Simulation summary

[r2SCAN+rVV10] slab model of the orthorhombic Pca21 HfO2 (101) surface (free-standing, 8 cation layers), polar axis along c, N substituted for O on the positive face and F for O on the negative face, 1 of each per 36 Å² cell (remark: not checked against measurements): polar displacement in the film's middle as a share of the bulk's (along the bulk's direction) = 98 %, polar displacement of the cations relative to the anions in the film's middle (in-plane magnitude) = 0.185 Å, polar displacement of the cations relative to the anions in the film's middle (toward the positive face) = 0.212 Å
[r2SCAN+rVV10] a free-standing (001) film of 6 cation layers cut from polar orthorhombic (Pca21) Hf0.5Zr0.5O2, polar axis c, Hf and Zr in alternate planes, 1×2 cell, with 3 × (F⁻ added on the positive face and O replaced by F on the negative face) per 53 Å² cell (remark: not checked against measurements; it may have no barrier to the lower form; only metastable): polar displacement in the film's middle as a share of the bulk's (along the bulk's direction) = 163 %, polar displacement of the cations relative to the anions in the film's middle (in-plane magnitude) = 0.043 Å, polar displacement of the cations relative to the anions in the film's middle (toward the positive face) = 0.473 Å
[r2SCAN+rVV10] slab model of the orthorhombic Pca21 ZrO2 (001) surface (free-standing, 6 cation layers), polar axis c, in-plane lattice relaxed, with areas as cut, with 1 × (OH⁻ added on the positive face and H⁺ added on the negative face) per 27 Å² cell (remark: not checked against measurements): polar displacement in the film's middle as a share of the bulk's (along the bulk's direction) = 110 %, polar displacement of the cations relative to the anions in the film's middle (in-plane magnitude) = 0.006 Å, polar displacement of the cations relative to the anions in the film's middle (toward the positive face) = 0.318 Å